Simulation summary

Formula	Space group	Case	Method	Remark	Result
RbInBiH	P3m1	-	r²SCAN	-	effective mass of electrons 0.04 m_e
RePdO4	P21/c	-	SOGGA11	doubtful: it includes the strain energy of another functional's geometry	formation enthalpy -0.6 eV/atom
HgAlSbS	R3m	-	PET-OMat-S (machine-learned potential)	-	elastic stiffness constant C44 20.57 GPa; νH 0.287; aggregate compressional wave velocity VP 3.614 km/s; isotropic aggregate VS 1.975 km/s; Debye characteristic temperature from elastic data 214.1 K
RuNiAl2	P4/mmm	+1% biaxial strain in the (100) plane	r²SCAN	-	average volume per atom 13 Å^3/atom
Zr₂MoGe₂	P4/mbm	+2% (100) biaxial strain	WC	doubtful: the k-mesh, or the interpolation on it, may be too coarse	density of states N(E) averaged over approximately EF ± 0.2 eV 0.334 states/eV per atom
lithium hexafluorohafnate	P3̄1m	at 3 GPa	GGA-PBEsol	without LO-TO splitting	highest-frequency Γ mode without LO–TO splitting 596 cm^-1
Hf2IrSi2	C2/m	-	r²SCAN	-	average volume per atom 16 Å^3/atom
Zr₃Te₂	I4/mmm	(001) in-plane biaxial strain of +3%, no out-of-plane cell relaxation	r2SCAN+D3(BJ)	-	density of states N(E) averaged over approximately EF ± 0.2 eV 0.460 states/eV per atom; E_strained − E_unstrained 29.31 meV atom⁻¹; average in-plane normal stress (+ tensile, − compressive) 5.883 GPa
BaPbSn2O6	Amm2	+0.5% biaxial strain in the (001) plane	HSE06@PBE	-	computed lowest direct band-gap energy E_dir 2.727 eV
SrCu₂O₃	Pmmn	at 20 GPa	GGA-PBEsol	-	average volume per atom 11 Å^3/atom
BaGa₂B₂Se₇	R32	-	TM	-	effective mass of electrons 0.61 m_e
Ru₃CoNiCu₅	P4mm	at 8 GPa	GGA-PBEsol	-	magnetic moment per atom 0.2 Bohr magnetons per atom
RbCl2	I4/mmm	-	DFT-LDA	-	computed Eg 2.9 eV
TiHf₂VO₈	C222	-	WC	-	magnetic moment per atom 0.1 Bohr magnetons per atom
FeNi₃	I4/mmm	-	DFT-LDA	doubtful: it includes the strain energy of another functional's geometry	formation enthalpy 0.0 eV/atom
CdPb2SnS4	C2/m	-	r²SCAN	doubtful	low-frequency dielectric constant 209
SrMgO₄	C2	-	r²SCAN	-	average volume per atom 12 Å^3/atom
Tl3AsO4	P-43n	-	GGA-PBEsol	-	formation enthalpy -1.0 eV/atom
Hf₄Si₂GeZn	P6̄m2	-	HSE	-	average volume per atom 20 Å^3/atom
URh₂Ga₂	Fmmm	-	DFT-LDA	doubtful: it includes the strain energy of another functional's geometry	formation enthalpy -0.4 eV/atom
Nb₄ZnAlC₂	P6̄m2	-	TPSS	-	density of states N(E) averaged over approximately EF ± 0.2 eV 0.467 states/eV per atom
C12H20CoN2O12	C2/m	at 1 GPa	HLE16	-	largest local magnetic moment (spin contribution) 2.695 μ_B
Pd2FeCo	Imm2	on the lattice of Mn2FeCo	DFT-LDA	-	computed Eg 0.0 eV
inverse Heusler Mn₂CoGe	-	-1.5% (001) biaxial strain	r²SCAN	doubtful: the run may have ended in a false, metastable or unconverged electronic or spin state	density of states N(E) averaged over approximately EF ± 0.2 eV 0.459 states/eV per atom; average band velocity magnitude at EF 4.243 10⁵ m/s; spin polarisation in the vicinity of the Fermi level -19.11 %; largest local magnetic moment (spin contribution) 3.828 μ_B; orbital magnetic moment of the most magnetic element 0.011 μ_B; E_strained − E_unstrained 0.210 meV atom⁻¹